Simulation summary

At the HSE06 + SOC level, hole carriers in Mg2SnGeP4 in #82 shows a S at carrier concentration 1e+18 cm⁻³ and T = 300 K of 484 μV/K, a S at carrier concentration 1e+19 cm⁻³ and T = 300 K of 300 μV/K, a S at carrier concentration 1e+20 cm⁻³ and T = 300 K of 160 μV/K and a S at carrier concentration 1e+21 cm⁻³ and T = 300 K of 63 μV/K. At the r2SCAN+rVV10 level, dilithium 4,4'-biphenyldicarboxylate (C14H8Li2O4) shows an average second-order on-site IFC of Li atoms of 71 N/m, an average second-order on-site IFC of H atoms of 230 N/m, an average second-order on-site IFC of C atoms of 793 N/m and an average second-order on-site IFC of O atoms of 415 N/m. According to DFT-r2SCAN, CsAlF4 (cesium tetrafluoroaluminate) in #189 has a formation energy from the elements of -3.7 eV/atom. At the DFT-r2SCAN level, Mg2ZnSb2 in #156 (at 300 K) shows a phonon frequency below which 50% of the heat is carried of 46 cm^-1 and a phonon frequency below which 90% of the heat is carried of 86 cm^-1.